Computed values

| crystal | space group | theory | result |
|---|---|---|---|
| 6H-perovskite Ba3NiIr2O9 | - | r2SCAN | average spin moment per Ni atom including induced moments 1.99 Bohr magnetons; average spin moment per Ir atom including induced moments 1.99 Bohr magnetons |
| Co4RuAl5 | P4/mmm | r2SCAN | bulk modulus B 179 GPa |
| S2 Se2 Tl2 U1 | Immm | r²SCAN+rVV10 | cell volume per atom 28 Å³ per atom |
| Mn2Fe | I4/mmm | r2SCAN | reflectance dip wavelength 480 nm; reflectance at the dip 53 % |